PET-MAD-S 1.6 (machine-learned potential) run on HZO (Cmmm) finished: total-energy difference E − E_Pc = 34.38 meV per atom
DFT-PBE run on Nb1 O4 V1 (I-4m2) (remark: doubtful: it includes the strain energy of another functional's geometry) finished: total-energy difference E − E_Pc = 25.69 meV per atom